Simulation summary

We ran DFT-r2SCAN on a-Fe0.7Co0.17Hf0.05B0.08 (remark: a learned potential made the glass) and found that its isochoric specific heat capacity from harmonic phonons at 100 K is 0.217 kJ/(kg K), its isochoric specific heat capacity from harmonic phonons at 150 K is 0.296 kJ/(kg K), its isochoric specific heat capacity from harmonic phonons at 200 K is 0.339 kJ/(kg K), its isochoric specific heat capacity from harmonic phonons at 250 K is 0.364 kJ/(kg K), its isochoric specific heat capacity from harmonic phonons at 300 K is 0.380 kJ/(kg K) and its isochoric specific heat capacity from harmonic phonons at 400 K is 0.397 kJ/(kg K).

We ran r2SCAN+rVV10 on melt-quenched amorphous Zn0.7Zr0.22In0.08O1.26 (remark: a learned potential made the glass) and found that its isochoric specific heat capacity from harmonic phonons at 500 K is 0.541 kJ/(kg K) and its isochoric specific heat capacity from harmonic phonons at 600 K is 0.555 kJ/(kg K).

When a-Ni0.5W0.1Ta0.06B0.34 is calculated with DFT-r2SCAN (remark: a learned potential made the glass), the isochoric specific heat capacity from harmonic phonons at 100 K is 0.163 kJ/(kg K), the isochoric specific heat capacity from harmonic phonons at 150 K is 0.229 kJ/(kg K), the isochoric specific heat capacity from harmonic phonons at 200 K is 0.274 kJ/(kg K), the isochoric specific heat capacity from harmonic phonons at 250 K is 0.306 kJ/(kg K), the isochoric specific heat capacity from harmonic phonons at 300 K is 0.327 kJ/(kg K) and the isochoric specific heat capacity from harmonic phonons at 400 K is 0.354 kJ/(kg K).

When melt-quenched amorphous Al0.38Zr0.35Si0.27O1.81 is calculated with r2SCAN+rVV10 (remark: a learned potential made the glass), the isochoric specific heat capacity from harmonic phonons at 500 K is 0.747 kJ/(kg K) and the isochoric specific heat capacity from harmonic phonons at 600 K is 0.784 kJ/(kg K).

We ran DFT-r2SCAN on a-Fe0.7Nb0.08B0.22 (remark: a learned potential made the glass) and found that its isochoric specific heat capacity from harmonic phonons at 500 K is 0.480 kJ/(kg K) and its isochoric specific heat capacity from harmonic phonons at 600 K is 0.488 kJ/(kg K).

When a-Co0.73Zr0.15Ni0.12 is calculated with DFT-r2SCAN (remark: a learned potential made the glass; some cells are partly ordered), the isochoric specific heat capacity from harmonic phonons at 500 K is 0.381 kJ/(kg K) and the isochoric specific heat capacity from harmonic phonons at 600 K is 0.384 kJ/(kg K).

We ran r2SCAN+rVV10 on melt-quenched amorphous Ge0.19Sb0.36Te0.28S0.17 (remark: a learned potential made the glass) and found that its isochoric specific heat capacity from harmonic phonons at 100 K is 0.189 kJ/(kg K), its isochoric specific heat capacity from harmonic phonons at 150 K is 0.217 kJ/(kg K), its isochoric specific heat capacity from harmonic phonons at 200 K is 0.231 kJ/(kg K), its isochoric specific heat capacity from harmonic phonons at 250 K is 0.238 kJ/(kg K), its isochoric specific heat capacity from harmonic phonons at 300 K is 0.242 kJ/(kg K) and its isochoric specific heat capacity from harmonic phonons at 400 K is 0.246 kJ/(kg K).

We ran DFT-r2SCAN on amorphous Zr65Cu35 (remark: a learned potential made the glass) and found that its isochoric specific heat capacity from harmonic phonons at 100 K is 0.219 kJ/(kg K), its isochoric specific heat capacity from harmonic phonons at 150 K is 0.261 kJ/(kg K), its isochoric specific heat capacity from harmonic phonons at 200 K is 0.279 kJ/(kg K), its isochoric specific heat capacity from harmonic phonons at 250 K is 0.288 kJ/(kg K), its isochoric specific heat capacity from harmonic phonons at 300 K is 0.293 kJ/(kg K) and its isochoric specific heat capacity from harmonic phonons at 400 K is 0.298 kJ/(kg K).

We ran r2SCAN+rVV10 on melt-quenched amorphous AlSiLaOxNy (Al:Si:La = 61:21:18, O:N = 60:40) (remark: a learned potential made the glass) and found that its isochoric specific heat capacity from harmonic phonons at 500 K is 0.719 kJ/(kg K) and its isochoric specific heat capacity from harmonic phonons at 600 K is 0.757 kJ/(kg K).

We ran DFT-r2SCAN on a-Mo0.72Ti0.16Nb0.12 (remark: a learned potential made the glass; some cells are partly ordered) and found that its isochoric specific heat capacity from harmonic phonons at 500 K is 0.278 kJ/(kg K) and its isochoric specific heat capacity from harmonic phonons at 600 K is 0.280 kJ/(kg K).

We ran r2SCAN+rVV10 on melt-quenched amorphous Ga0.78Sn0.22O1.61 (remark: a learned potential made the glass) and found that its isochoric specific heat capacity from harmonic phonons at 100 K is 0.186 kJ/(kg K), its isochoric specific heat capacity from harmonic phonons at 150 K is 0.281 kJ/(kg K), its isochoric specific heat capacity from harmonic phonons at 200 K is 0.356 kJ/(kg K), its isochoric specific heat capacity from harmonic phonons at 250 K is 0.412 kJ/(kg K), its isochoric specific heat capacity from harmonic phonons at 300 K is 0.455 kJ/(kg K) and its isochoric specific heat capacity from harmonic phonons at 400 K is 0.510 kJ/(kg K).

We ran r2SCAN+rVV10 on amorphous C80Si20 at 3.101 g/cm³ (remark: a learned potential made the glass; the glass is under strong stress) and found that its isochoric specific heat capacity from harmonic phonons at 500 K is 1.10 kJ/(kg K) and its isochoric specific heat capacity from harmonic phonons at 600 K is 1.22 kJ/(kg K).